crystal; case; theory; remark; result
gas-phase reaction Ti(MeCp)(OH)3 → Ti(MeCp)(OH)2 + OH; -; a collision-limit estimate on ωB97M(2)//PBE0-D3(BJ); not checked against measurements; "upper-bound log10 k(p→∞) at 200 °C, with k in s⁻¹ -26.2; upper-bound log10 k(p→∞) at 300 °C, with k in s⁻¹ -18.5; upper-bound log10 k(p→∞) at 400 °C, with k in s⁻¹ -13.1"
amorphous 1:3:2 indium-gallium-zinc oxide; "O atom (bonded to 2 In and 1 Zn; 3.06 Å from the defect) at an O vacancy (charge 0; the missing O was bonded to 1 In, 1 Ga and 2 Zn; nearest metals Ga at 1.4 Å, Zn at 1.4 Å, In at 2.5 Å, Zn at 2.7 Å and Zn at 3.4 Å)"; r²SCAN; "such values missed their lab check; a learned potential made the glass; the sign means little, as η is near 1"; "¹⁷O NMR quadrupolar coupling parameter C_Q -4.76 MHz; asymmetry η_Q of the quadrupole coupling tensor 0.94"
RuH(PF3)2 adsorbed on Ru/Si-terminated CsCl-type RuSi(110); -; r2SCAN+rVV10//rev-vdW-DF2; the same calculation in rev-vdW-DF2 missed its lab check; formation energy relative to Ru(s), HF(g), PH₃(g) and H₂(g) -5.77 eV
the gas-phase reaction Al(NMe2)2(OiPr) → Al(NMe2)2 + OiPr; -; a collision-limit estimate on CCSD(T)//PBE0-D3(BJ); not checked against measurements; "upper-bound log10 k(p→∞) at 200 °C, with k in s⁻¹ -34.5; upper-bound log10 k(p→∞) at 300 °C, with k in s⁻¹ -25.0; upper-bound log10 k(p→∞) at 400 °C, with k in s⁻¹ -18.3"
gas-phase dissociative ionization e⁻ + GeH2(py) → GeH2⁺ (as loosely held pieces) + pyridine + 2 e⁻; py: pyridine; B2GP-PLYP-D3(BJ)//ωB97X-D3(BJ); not checked against measurements; thermochemical reaction threshold ΔE(0 K) 9.86 eV
the reaction CH3C(CH)OH* → CH3C(CH)O* + H* on Si-terminated CoSi2(111); -; harmonic transition-state theory on r2SCAN+rVV10//rev-vdW-DF2; the same calculation in rev-vdW-DF2 missed its lab check on barriers; "log₁₀ of the forward rate constant k_f (s⁻¹) at 200 °C 9.3; log₁₀ of the forward rate constant k_f (s⁻¹) at 300 °C 10.0; log₁₀ of the forward rate constant k_f (s⁻¹) at 400 °C 10.5; log10 of the site-normalized backward rate constant in s⁻¹ at unit coverages, 300 °C 1.6"
Si(100)-(2×1):NH₂,H (1 NH₂ + 1 H per dimer, all NH₂ on one side of the row); reaction N-H* + Zr(NMe2)4 → N-Zr(NMe2)3* + HNMe2 (first ligand exchange), 1.18 nm² cell; transition-state theory on r2SCAN+rVV10; this method missed its lab check on barriers; "log_10 k(100 °C) for barrier crossing by the adsorbed reactant (k in s⁻¹) 7.2; log_10 k(200 °C) for barrier crossing by the adsorbed reactant (k in s⁻¹) 8.1; log_10 k(300 °C) for barrier crossing by the adsorbed reactant (k in s⁻¹) 8.7; log_10 k(400 °C) for barrier crossing by the adsorbed reactant (k in s⁻¹) 9.1"
(Sc, H) co-doped anatase TiO₂ (1 Sc_Ti + 1 H_i in 8 f.u.); lowest arrangement found, stress-free; LDA; "the same calculation in r2SCAN+rVV10 missed its lab check; these methods wrongly put other TiO2 phases below rutile"; relative phase energy E − E(rutile) -5.1 meV per formula unit